DFT results

Crystal; Symmetry; Functional; Undoped Seebeck coefficient (a, 300 K) [μV/K]; Undoped Seebeck coefficient (a, 600 K) [μV/K]; Undoped Seebeck coefficient (a, 900 K) [μV/K]; Undoped Seebeck coefficient (c, 300 K) [μV/K]; Undoped Seebeck coefficient (c, 600 K) [μV/K]; Undoped Seebeck coefficient (c, 900 K) [μV/K]
Pt5InP; P4/mmm; HSE06+SOC; 1; 3; 4; -4; -8; -12